DFT results

Q: What does DFT (PBEsol) give for the Er-Co-In compound ErCoIn₅ (P4/mmm) (remark: doubtful)?
A: The electronic density of states near the Fermi level (within about 0.4 eV) is 1.212 states/eV per atom.

Q: What does r²SCAN+D3(BJ)-ATM+SOC give for neutral Va_{Hf} in hafnium tantalum niobium carbide (Hf₂TaNbC₄) (R-3m) (32 atoms per supercell)?
A: The electronic density of states near the Fermi level (within about 0.4 eV) is 0.220 states/eV per atom.

Q: What does hybrid DFT (HSE06) give for Ta2PdSe6 (C2/m)?
A: The electronic density of states near the Fermi level (within about 0.4 eV) is 0.113 states/eV per atom.

Task: estimate the DFT (r2SCAN) result for strontium tantalum oxide (Sr₂TaO₄) (I4/mmm).
Answer: electronic density of states near the Fermi level (within about 0.4 eV) 0.332 states/eV per atom

Task: estimate the hybrid DFT (HSE06) result for VMo2CrN4 (P3m1).
Answer: electronic density of states near the Fermi level (within about 0.4 eV) 0.287 states/eV per atom

Task: estimate the DFT (PBEsol) result for the Ru-Ir compound RuIr₂ (Immm).
Answer: electronic density of states near the Fermi level (within about 0.4 eV) 0.889 states/eV per atom

Task: estimate the r²SCAN+SOC result for the Cu-Ru-Pt-Zn compound Cu₂RuPtZn (C2).
Answer: electronic density of states near the Fermi level (within about 0.4 eV) 0.810 states/eV per atom

Task: estimate the BEEF-vdW result for neutral Va_{Pt} in rhodium platinum boride (RhPt₂B) (Pmmn) (32 atoms per supercell).
Answer: electronic density of states near the Fermi level (within about 0.4 eV) 0.697 states/eV per atom

Q: What does rMS-RPBEl give for Sc₄AsSeS₂ (Cmmm)?
A: The electronic density of states near the Fermi level (within about 0.4 eV) is 0.474 states/eV per atom.

Task: estimate the hybrid DFT (HSE06) result for Sn_{Cr} (site 2 of 2) in rhodium chromium sulfide (RhCr₃S₆) (R-3) (sublattice concentration 1/9).
Answer: electronic density of states near the Fermi level (within about 0.4 eV) 0.088 states/eV per atom, electron spin polarization in an energy window around EF -81.42 %, total spin magnetic moment of the cell 5 μB and maximum local spin moment 3.182 μB

Task: estimate the r²SCAN+rVV10 result for manganese telluride (MnTe₂) (Cmcm).
Answer: electronic density of states near the Fermi level (within about 0.4 eV) 0.244 states/eV per atom and maximum local spin moment 3.804 μB
Experiment gives MnTe2 (cubic, Pa-3) an ordered moment of 5 μB (for Mn, 4.2 K).

Q: What does DFT (r2SCAN) give for Pb_{Ag} (site 3 of 4) in Ca-Mg-Ag compound CaMgAg₆ (Pmm2) (sublattice concentration 1/24)?
A: The electronic density of states near the Fermi level (within about 0.4 eV) is 0.298 states/eV per atom.

Task: estimate the hybrid DFT (HSE06) result for lithium gallium germanide (Li₂Ga₂₂Ge₃) (P1) (dopants on mutually distant sites).
Answer: electronic density of states near the Fermi level (within about 0.4 eV) 0.319 states/eV per atom

Q: What does DFT (PBEsol) give for molybdenum chromium nitride (Mo₅Cr₃N₈) (P3m1)?
A: The electronic density of states near the Fermi level (within about 0.4 eV) is 0.547 states/eV per atom, the Voigt–Reuss–Hill shear modulus is 234.1 GPa, the isotropic Young's modulus in the Voigt–Reuss–Hill (VRH) scheme is 581.8 GPa, the c11 is 649.1 GPa, the c12 is 209.8 GPa and the c13 is 216.9 GPa.

Q: What does DFT (PBEsol) give for neutral Va_{Ga} (4-fold site) in zinc gallium oxide (ZnGa₅O₈) (I-4m2) (28 atoms per supercell) (remark: doubtful: it relaxed to a cell whose proportions differ from the given one's by over 8%)?
A: The electronic density of states near the Fermi level (within about 0.4 eV) is 0.333 states/eV per atom.

Q: What does MS0 give for Y4AgSeS2 (P2/m)?
A: The electronic density of states near the Fermi level (within about 0.4 eV) is 0.507 states/eV per atom.